DFT results

Q: What does transition-state theory on r2SCAN+rVV10 give for the reaction B-O + H2 → B-H + H-O of one molecule with one B-O bond in borosilicate glass with an atomic ratio B:Si = 4:15 (modeled as Si30B8O72) (one site chosen for a low-lying TS, bond length 1.37 Å, attacked B neighbors: 3 O, leaving O neighbors: 1 B + 1 Si, B–O–Si angle: 125°) (remark: not checked against measurements; the glass is a bond-switching model; the attacked bond doesn't fully break; no tunnelling or back reaction)?
A: The log10 of the pre-exponential factor in s⁻¹ at 900 °C, including the zero-point contribution is 9.9.